Computed values

YSc3CNS2 (C2/m, monoclinic)
functional: PET-OMat-S (machine-learned potential)
bulk modulus: 122 GPa

Ni2AgCuAl6 (P3m1), (11-20) surface, 4.1 Å film
functional: PBEsol
density of states within about 0.2 eV of the Fermi level: 0.551 states/eV per atom

CaAg2 (Imma), neutral Ca vacancy, 24-atom cell, Ag-rich
functional: r2SCAN
formation energy: 1.58 eV

Mg2Pt9Sb (P4/mmm, tetragonal), neutral Mg vacancy, 24-atom supercell, elemental reference states
functional: MACE-MPA-0 (machine-learned potential)
formation energy: 3.28 eV

VTlF2 (R-3m)
functional: r2SCAN
density of states within about 0.2 eV of the Fermi level: 0.200 states/eV per atom
spin polarisation near the Fermi level: 3.06 %
largest spin moment on one atom: 2.439 μB

CrNi7 (P-6m2), Cu substituting for Ni (site 1 of 3), 1 in 21
functional: r2SCAN
density of states within about 0.4 eV of the Fermi level: 1.265 states/eV per atom
spin polarisation near the Fermi level: -27.31 %
largest spin moment on one atom: 2.617 μB

TiHf8 (P6/mmm, hexagonal)
functional: r2SCAN
volume: 21.5 Å³/atom

RhAsS (Pca21), (010) surface, 17.3 Å film
functional: LDA
remark: doubtful: it includes the strain energy of another functional's geometry
surface energy: 1.72 J/m2

Cu3Au-type Ni3Sn, vanadium at the Ni position, on 1 of 24 sublattice sites
functional: HSEsol
remark: doubtful: the cells may be in different spin or electronic states, so their differences needn't come from the stated change
density of states within about 0.4 eV of the Fermi level: 0.259 states/eV per atom
net spin moment of the cell: 10.72 μB

CsGaBr4(100) surface (Pnma, orthorhombic), 12.2 Å thick
functional: HSE06
calculated band gap: 4.87 eV

SrAgP(11-20) surface (P63/mmc, hexagonal), 4.4 Å thick
functional: r2SCAN
electron affinity: 2.78 eV

Ga4AlN3P2 (C2, monoclinic), In at the Ga position (4-fold site), on 1 of 12 sublattice sites
functional: r2SCAN
lattice constant a: 10.87 Å
lattice constant b: 4.918 Å
lattice constant c: 7.676 Å
mean distance from the doped site to its 2 nearest neighbours: 2.170 Å
change in volume per atom: 1.856 %

CoPdGe2Si2 (R3m, rhombohedral), In at the Si position (4-fold site), on 1 of 8 sublattice sites
functional: r2SCAN
substitution energy: 0.12 eV

Hf2Zr4S3 (P-1, triclinic)
functional: PET-MAD-S 1.6 (machine-learned potential)
transverse speed of sound in a polycrystal: 2.950 km/s
elastic Debye temperature: 360.7 K

Na2MgZrSe4 (P2/m)
functional: HSE06
calculated widest gap near the Fermi level: 1.489 eV
calculated gap between filled and empty levels: 1.489 eV

CaZnGa3(100) surface (I-4m2, tetragonal), 6.2 Å thick
functional: r2SCAN
mean distance to the nearest neighbour: 2.675 Å
distance between the film's outermost nuclei: 4.688 Å
shortest distance between two atoms: 2.530 Å

Zr6BI12 (R-3, rhombohedral), Nb at the Zr position, on 1 of 12 sublattice sites
functional: HISS
remark: doubtful: the average over energy may be far from the value at the Fermi level itself, and can even change the other way
density of states within about 0.4 eV of the Fermi level: 0.118 states/eV per atom

K2CdSnS4 (C2), I substituting for S (site 2 of 2), 25% I
functional: mTASK
net spin moment of the cell: 1 μB
largest spin moment on one atom: 0.325 μB

MgHfBi, (100) film, film thickness ca. 11 Å, Miller indices {110} in the underlying tetragonal lattice, Cd substitution at the outermost Mg positions
functional: r2SCAN
work function: 4.10 eV

AcHO2 (P21, monoclinic)
functional: PBEsol
lowest optical phonon at the zone centre (negative if imaginary): 95.71 cm⁻¹

HgZn5Se6 (P1, triclinic), Al at the Zn position (site 1 of 5), on 1 of 20 sublattice sites
functional: r2SCAN
lattice constant a: 4.060 Å
lattice constant b: 6.669 Å
lattice constant c: 10.83 Å
mean distance from the doped site to its 4 nearest neighbours: 2.433 Å
change in volume per atom: 0.967 %

Sr2TaRuO6 (Fm-3m), Bi substituting for Ta, 1 in 4
functional: WC
density of states within about 0.4 eV of the Fermi level: 0.303 states/eV per atom
spin polarisation near the Fermi level: -55.07 %
net spin moment of the cell: 5.955 μB
largest spin moment on one atom: 1.159 μB

CrFeSb4(110) surface (P2/m, monoclinic), 5.5 Å thick
functional: PBEsol
work function: 4.26 eV

Sc5InN6 (Pmmm, orthorhombic), O at the N position (site 2 of 4), on 1 of 12 sublattice sites
functional: HSE06
remark: doubtful: the k-mesh, or the interpolation on it, may be too coarse
calculated widest gap near the Fermi level: 1.411 eV

Ca2AgSbS4 (P2/m, monoclinic)
functional: PBE0
calculated band gap: 2.39 eV

GaAlAsSb (Pmc21)
functional: r2SCAN
volume: 25.9 Å³/atom

Zr2PdAl2(100) surface (P4/mbm, tetragonal), 9.7 Å thick
functional: HSE12
remark: doubtful: it includes the strain energy of another functional's geometry
surface energy: 2.07 J/m2

blossite (Cu2V2O7), (010) face, 5.1 Å thick
functional: r2SCAN+D3(BJ)
remark: not the ground state
electron affinity: 6.60 eV

ordered Sc0.625Al0.375N (P-4, tetragonal), P at the N position (next to 2 Al and 2 Sc), on 1 of 16 sublattice sites
functional: r2SCAN
calculated widest gap near the Fermi level: 2.409 eV
calculated gap between filled and empty levels: 2.409 eV

Sr2UCu2S5(010) surface (C2/m, monoclinic), 5.9 Å thick
functional: HSE06
remark: doubtful
ionization energy: 4.58 eV

Ti4RhPd(101) surface (P4/mmm, tetragonal), 11.6 Å thick
functional: HSE12s
remark: doubtful: it includes the strain energy of another functional's geometry
surface energy: 2.38 J/m2

CaCu4Zn4, (101) film, roughly 11 angstroms thick, using the ordered phase's crystallographic axes, outermost copper atoms replaced by gold
functional: r2SCAN
density of states within about 0.2 eV of the Fermi level: 0.410 states/eV per atom